Calculated properties

With r2SCAN, we obtain for ScCaTe2 (#166) a degree of current spin polarization (negative when minority-spin dominated) of 0.00 %, a ħω_p (minimum over directions) of 2.75 eV, a maximum directional plasma frequency ωp,max of 3.79 eV, a ρλ figure of merit of 20.2 10⁻¹⁶ Ω m², a resistivity times electron mean free path along the axis where the product is smallest of 17.2 10⁻¹⁶ Ω m² and a product of bulk resistivity and mean free path along the least favourable axis of 31.4 10⁻¹⁶ Ω m².
Calculations on Au5Cu9 (#166) with r2SCAN yield a degree of current spin polarization (negative when minority-spin dominated) of 0.00 %, a ħω_p (minimum over directions) of 6.37 eV, a maximum directional plasma frequency ωp,max of 6.99 eV, a ρλ figure of merit of 9.7 10⁻¹⁶ Ω m², a resistivity times electron mean free path along the axis where the product is smallest of 9.0 10⁻¹⁶ Ω m² and a product of bulk resistivity and mean free path along the least favourable axis of 11.3 10⁻¹⁶ Ω m².